amorphous InGaZnO4 (cooled at 270 K/ps), Zn atom (bonded to 4 O; 2.46 Å from the defect) at interstitial H (charge -1; as H on metal; nearest metals Ga at 1.6 Å, Zn at 2.3 Å, Zn at 2.5 Å, In at 3.1 Å and Ga at 3.1 Å) by r²SCAN (remark: such values missed their lab check; a learned potential made the glass; usually not the lowest form at this charge) => zinc-67 quadrupolar coupling C_Q -25.8 MHz, η$_Q$ 0.16